DFT results

Ca2PtAu (P21/m), (110) surface, 10.2 Å film
functional: HSE06
density of states within about 0.2 eV of the Fermi level: 0.296 states/eV per atom

GaGe2Bi (I-42d, tetragonal), (1 1 0) surface, 10.6 Å film
functional: r2SCAN
density of states within about 0.2 eV of the Fermi level: 0.162 states/eV per atom

IrCo2NiGa4 (R-3m, rhombohedral), (11-20) surface, 10.3 Å film
functional: HISS
density of states within about 0.2 eV of the Fermi level: 0.236 states/eV per atom
spin polarisation near the Fermi level: -0.04 %
largest spin moment on one atom: 1.890 μB

lacunar spinel V4GaSe8 (F-43m), (001) surface, 10.0 Å film
functional: PBEsol
density of states within about 0.2 eV of the Fermi level: 0.399 states/eV per atom
spin polarisation near the Fermi level: 19.23 %
largest spin moment on one atom: 1.306 μB